Computed values

At the rVV10 level, Bi3SbSe2Te4 (R3m) (remark: without LO-TO splitting) shows a highest zone-center phonon frequency of 159 cm⁻¹.
At the LDA level, NiPdCaP2 (I-4m2) shows a volume of 15 Å³ per atom.